r²SCAN+rVV10 predicts that the reaction H* + H* → H2(g) (recombinative desorption) at facing atoms of two dimer rows (Si-H and Si-H) on otherwise clean Si(001)-(2×1) surface (2.36 nm² slab cell) (remark: a bare dimer is flat rather than buckled in some state; its electronic state is in doubt) has a zero-point correction to the activation barrier of -0.15 eV.
hybrid DFT (HSE06) gives Ge on Zn's site in ZnInGaO4 in R3m (with the pure elements as reservoirs) (remark: not checked against measurements) a formation energy with Fermi level in mid gap of -2.07 eV, a most stable charge with Fermi level in mid gap of 2 e and a formation energy with Fermi level at valence band top (charge +2) of -5.11 eV.
rev-vdW-DF2//r²SCAN+rVV10 gives Hf(NEt2)4 adsorbed on α-cristobalite SiO2(101) with 4.9 single silanols per nm² (coverage 0.61 per nm², reacted: HfC16H41N4 (with H from the surface, on O)) (remark: the same calculation in r2SCAN+rVV10 missed its lab check; other products may be lower) a reactive adsorption energy from the gas (negative if exothermic) of -1.64 eV.
r²SCAN ΔSCF on r²SCAN+rVV10 geometries predicts that a C atom (bonded to H and 2 C; one of 3 alike) of intact adsorbed pyridine on amorphous HfO₂ with a surface fluorine density of 6.7 nm⁻² (coverage 0.84 × 10¹⁴ cm⁻²) (remark: its lab check passed, but had no case like this; one small patch, and a learned potential made the glass; the surface is metastable, as it has a lower form) has a core-level C 1s binding energy (from the vacuum level of the adsorbate-free surface, calibrated to one measured line) of 290.90 eV.
rev-vdW-DF2//r²SCAN+rVV10 predicts that Ir(acac)3 on α-Al₂O₃(0001) bearing 15.3 nm⁻² bridging OH (associative (non-dissociative) adsorption at 0.73 nm⁻²) (remark: not checked against measurements) has an adsorption energy (negative if bound) of -0.75 eV.
ωB97M-V//PBE0-D3(BJ) gives the gas-phase reaction TiF → Ti + F (remark: a ground state's spin is unsure) a bond dissociation enthalpy at 298 K of 559.0 kJ/mol, a Gibbs energy of reaction at 298 K and 1 bar of 529 kJ/mol, a Gibbs energy of reaction at 500 K and 1 bar of 509 kJ/mol and a Gibbs energy of reaction at 700 K and 1 bar of 487 kJ/mol.
rev-vdW-DF2//r²SCAN+rVV10 predicts that the etch step *MoOF2 + *F → MoOF3(g) (the Mo is an adatom, and takes F from the terrace) on (110) surface of molybdenum carrying 0.9 F per nm² on the terrace (lateral cell area of 1.12 nm²) (remark: not checked against measurements) has an activation barrier of 0.46 eV.
transition-state theory on PBEsol predicts that a single Rh adatom at a B-type step on Rh(111) with Zn in every other edge site (remark: the same calculation in r2SCAN+rVV10 missed its lab check on barriers; the adatom is metastable, as it's lower once it enters or rearranges the surface; the added element's arrangement is assumed) has a rate per path of hopping on the terrace (25 °C) of 8.5e+08 s⁻¹, a rate per path of hopping on the terrace (100 °C) of 4.1e+09 s⁻¹, a rate per path of hopping on the terrace (250 °C) of 2.5e+10 s⁻¹ and a rate per path of hopping on the terrace (400 °C) of 6.8e+10 s⁻¹.
PBEsol + Landauer transport predicts that two CsCl-type NiAl(110) electrodes joined by 3.4 F atoms per nm² (bottom-to-top order, close-packed directions parallel) (remark: the same calculation in r2SCAN missed its lab check on sharp joins of pure metals; an idealized interface) has a specific resistance of 0.734 fΩ m², a mean electron reflection probability of 43.1 % and a Landauer conductance per area of 0.5871 ×10¹⁵ S/m².
PBEsol on HSE06 geometries gives Au_Si in beta-silicon nitride (charge -2, spin 1/2, about C1 symmetry, nucleus: Au with 4 N at 2.04 to 2.16 Å, part of the defect and with the most spin) a net spin on the atom (in its Voronoi cell) of 0.423 electrons.
PBEsol on r²SCAN+rVV10 geometries gives a short-circuited capacitor of tetragonal P4mm KNbO₃(001) with Co-terminated CoAl(001) electrodes (17-cation-layer film, NbO₂ termination, CsCl-structured CoAl strained to the film lattice, abrupt monodomain model) (remark: not checked against measurements; sensitive to the k-mesh; carriers spilled into the film in r2SCAN+rVV10, so barriers and fields reflect a pinned band edge, not the interface) an out-of-plane electric field in the film (negative if it opposes the polarization) of -2.2 MV/cm.
ωB97M-V/SMD//B3LYP-D4 gives the aqueous cleavage of the Si-C bond of Si(OH)3-CH2NH2 (a cluster model of a low-k film, as made or after a plasma) by water (3 further explicit waters, in pure water, associative path) (remark: this method missed its lab check) a gas-phase electronic part of the Gibbs energy barrier at 25 °C of 69.5 kJ/mol, a continuum solvation part of the Gibbs energy barrier at 25 °C of -27.0 kJ/mol, a zero-point part of the Gibbs energy barrier at 25 °C of 12.7 kJ/mol, a thermal enthalpy part of the Gibbs energy barrier at 25 °C of -2.9 kJ/mol and an entropic (-TΔS) part of the Gibbs energy barrier at 25 °C of 48.4 kJ/mol.
B3LYP-D4/C-PCM with 12 explicit outer waters predicts that aqueous-phase [VOF(OH)(H₂O)₃]+ (octahedral coordination, spin singlet) has a mean bond length from V to F of 1.822 Å, a mean bond length from V to oxo of 1.572 Å, a mean bond length from V to hydroxide of 1.751 Å, a mean bond length from V to water of 2.155 Å, a number of hydrogen bonds donated to the outer waters of 7 and a number of hydrogen bonds accepted from the outer waters of 3.
LAK on r²SCAN geometries predicts that InP (F-43m) with Te replacing 3.12% of the P atoms (6.1×10²⁰ cm⁻³) (periodically arranged neutral impurities, cell dimensions from r2SCAN+rVV10 for the undoped crystal, no spin-orbit interaction) (remark: the same calculation in HSE06 missed its lab check; the sampled k-points may miss some valleys) has a Fermi level above the valence band edge of 2.416 eV, a rise of the absorption edge of 0.889 eV, an optical effective mass of the electrons of 0.292 m_e and a unscreened plasma energy of 1.70 eV.
transition-state theory on r²SCAN+rVV10 gives the reaction [C5H4N]* + Hf(NMe2)4 → NMe2* + [C5H4N]Hf(NMe2)3* (Hf(NMe2)4 = tetrakis(dimethylamido)hafnium) at a full inhibitor layer of pyridine (bound by pyridine → C5H4N* + ½ H2; 4.7 per nm²) on bare Cu(111) (1.48 nm² cell, gas at 10 Pa) (remark: not checked against measurements; a surface atom is drawn up, over an unknown barrier; from a constrained structure, not a true saddle; with estimated vibrations) a log10 of the prefactor of the reaction from the adsorbed state in s⁻¹ (250 °C) of 9.9 and a log10 of the rate constant of the reaction from the adsorbed state in s⁻¹ (250 °C) of -19.0.
HSE06 (partly with r²SCAN force constants) + T-matrix and Boltzmann transport predicts that Zn_In in ZB indium arsenide (q = -1, no scattering by free electrons or holes) (remark: the same calculation in r2SCAN missed its lab check on dopants that give free carriers; the defect's scattering is probably a little low; the change in the bonds probably reaches beyond the atoms calculated) has a lattice thermal conductivity at 300 K (1e17 defects/cm³) of 27.3 W/(m K), a lattice thermal conductivity at 300 K (1e18 defects/cm³) of 27.2 W/(m K), a lattice thermal conductivity at 300 K (1e19 defects/cm³) of 26.7 W/(m K), a lattice thermal conductivity at 300 K (1e20 defects/cm³) of 23.4 W/(m K) and a lattice thermal conductivity at 300 K (1e21 defects/cm³) of 14.0 W/(m K).
RPA@PBEsol//r²SCAN+rVV10 gives TiCl₄ adsorption complex on hydroxylated rutile SnO₂(110) (4.7 terminal OH/nm², 4.7 bridging OH/nm²) (associative (non-dissociative) adsorption at 0.78 nm⁻²) (remark: not checked against measurements; depends on the slab's thickness) an adsorption energy (negative if bound) of -0.82 eV.
harmonic transition-state theory on rev-vdW-DF2 predicts that the reaction Ru(cymene)(chd)* + O* → Ru(chd)* + cyclo[C(CH(CH3)2)CHCHC(CH3)(O)CHCH]* on Ru(10-15) (chd: 1,3-cyclohexadiene, cymene: p-cymene) (remark: this method missed its lab check on barriers; the barrier may be far too high, as the path may not begin at the reactant's lowest pose) has a log10 of the forward rate constant in s⁻¹ (200 °C, per site at unit coverages) of -17.6, a log10 of the forward rate constant in s⁻¹ (300 °C, per site at unit coverages) of -12.3, a log10 of the forward rate constant in s⁻¹ (400 °C, per site at unit coverages) of -8.6 and a log10 of the backward rate constant in s⁻¹ (300 °C, per site at unit coverages) of -5.1.
PBE0-D3(BJ)//ωB97X-D3(BJ) gives the ionizing collision of an electron with a free VOCl₂ molecule producing VCl₂ + O⁺ + 2e (remark: not checked against measurements) a thermochemical threshold energy at 0 K of 19.33 eV.